r²SCAN+SOC run on Pt4Cu2Al9 (P3m1, #156), Hg substituting for Al (site 6 of 9), 1 in 27 (remark: doubtful: it includes the strain energy of another functional's geometry) finished: substitutional energy = 1.09 eV
LDA run on MgAl2Se4 (I-42m, #121), Cl substituting for Se, 1 in 20 (remark: doubtful: it includes the strain energy of another functional's geometry) finished: substitutional energy = 0.76 eV
MS-PBEl run on TaCr2 (Fd-3m, #227), Pb substituting for Cr, 1 in 16 finished: substitutional energy = 2.11 eV
r2SCAN run on ordered Hf0.5Zr0.5N (P-6m2, #187), Ta substituting for Zr, 1 in 9 finished: substitutional energy = 1.46 eV